Calculated properties

Q: What does r²SCAN+rVV10 give for hafnium sulfide (Hf$_4$S$_5$) (I4/m, no. 87)?
A: The energy of formation is -1.61 eV per atom.